Simulation summary

| compound | case | functional | remark | isotropic elastic dipole in charge state +1 with the Fermi level at the VBM (positive for lattice expansion) [eV] |
|---|---|---|---|---|
| zinc-blende ZnSe | sodium in an interstitial position, in the lowest form on its migration path | HSE06 hybrid DFT | not checked against measurements | 6.6 |